Calculated properties

hybrid DFT (HSE06) run on zinc blende Si0.5Ge0.5, gold replacing silicon, atomically ordered alloy, net magnetization 1 μB/cell (q = 0), 0 μB/cell (q = -1) (remark: the spin is unsure; such barriers missed their lab check, and real ones can be far lower) finished: electron capture barrier from Marcus theory (initial charge state 0) = 0.60 eV, Marcus-theory energy barrier to hole capture, initial charge -1 = 0.29 eV
DD-r2SCAN run on bixbyite In2O3 [Ia-3], As on O's site, net spin 0 μB at charge +5 and 1 μB at charge +4, in a metastable form at charge +5 (remark: it has rearranged away from the named sites; one charge is never the lowest (negative U); an unsure charge correction; one vibration describes it poorly; the host also self-traps holes; from an extrapolated curve; such barriers missed their lab check, and real ones can be far lower) finished: Marcus-theory energy barrier to hole capture, initial charge +4 = 0.00 eV
DFT (r2SCAN) run on β-Si3N4, complex of a vacant silicon site and a hydrogen interstitial defect, spin magnetic moments of 0 and 1 μB in charge states +1 and 0, respectively, metastable in charge state 0 (remark: the same atoms are lower as another defect; the spin is unsure; other motions may carry the capture; such barriers missed their lab check, and real ones can be far lower) finished: electron capture barrier from Marcus theory (initial charge state +1) = 1.56 eV
DFT (r2SCAN) run on Ga1 N1, complex of manganese replacing gallium and tin replacing gallium, total magnetic moment 3 μB for q = +2 and 4 μB for q = +1 (remark: the pair isn't bound at some charges; such barriers missed their lab check, and real ones can be far lower) finished: electron capture barrier from Marcus theory (initial charge state +2) = 0.85 eV, classical thermal barrier for hole capture from the 1D configuration-coordinate model, starting charge state +1 = 0.02 eV, Marcus-theory energy barrier to hole capture, initial charge +1 = 0.02 eV
HISS run on O1 Zn1, complex of fluorine replacing oxygen and a vacant zinc site, total magnetic moment 2 μB for q = +1 and 1 μB for q = 0 (remark: such barriers missed their lab check, and real ones can be far lower) finished: electron capture barrier from Marcus theory (initial charge state +1) = 0.60 eV, classical thermal barrier for hole capture from the 1D configuration-coordinate model, starting charge state 0 = 0.00 eV, Marcus-theory energy barrier to hole capture, initial charge 0 = 0.00 eV
HISS run on rutile (TiO2), gold replacing titanium, spin magnetic moments of 1 and 0 μB in charge states -2 and -3, respectively, metastable in charge state -2 (remark: depends on the cell's size; the host also self-traps holes; a lower state was found; such barriers missed their lab check, and real ones can be far lower) finished: Marcus-theory energy barrier to hole capture, initial charge -3 = 1.80 eV
hybrid DFT (HSE06) run on Hf1 O4 Si1 [I41/amd, #141], nitrogen replacing oxygen, total magnetic moment 1 μB for q = 0 and 0 μB for q = -1 (remark: such barriers missed their lab check, and real ones can be far lower) finished: electron capture barrier from Marcus theory (initial charge state 0) = 2.28 eV, Marcus-theory energy barrier to hole capture, initial charge -1 = 0.37 eV
hybrid DFT (HSE06) run on alpha-quartz SiO2 [P3221, #154], complex of sulfur replacing oxygen and tin replacing silicon, spin magnetic moments of 0 and 1 μB in charge states +2 and +1, respectively, metastable in charge state +2 (remark: it has rearranged away from the named sites; one charge is never the lowest (negative U); other motions may carry the capture; the carrier moves to other atoms on the way, and a lower barrier may exist; one vibration describes it poorly; from an extrapolated curve; such barriers missed their lab check, and real ones can be far lower) finished: electron capture barrier from Marcus theory (initial charge state +2) = 1.84 eV
DD-r2SCAN run on cubic diamond (C), substitutional lithium atom, total magnetic moment 2 μB for q = +1 and 3 μB for q = 0 (remark: the spin is unsure; such barriers missed their lab check, and real ones can be far lower) finished: Marcus-theory energy barrier to hole capture, initial charge 0 = 0.77 eV
hybrid DFT (HSE06) run on alpha-Al2O3 [R-3c, #167], complex of germanium replacing aluminum and a vacant oxygen site, total magnetic moment 1 μB for q = +2 and 0 μB for q = +1 (remark: one charge is never the lowest (negative U); such barriers missed their lab check, and real ones can be far lower) finished: electron capture barrier from Marcus theory (initial charge state +2) = 2.20 eV, classical thermal barrier for hole capture from the 1D configuration-coordinate model, starting charge state +1 = 0.03 eV, Marcus-theory energy barrier to hole capture, initial charge +1 = 0.02 eV
DFT (r2SCAN) run on Al1 N1, nitrogen interstitial, total magnetic moment 1 μB for q = 0 and 0 μB for q = -1 (remark: other motions may carry the capture; such barriers missed their lab check, and real ones can be far lower) finished: electron capture barrier from Marcus theory (initial charge state 0) = 0.51 eV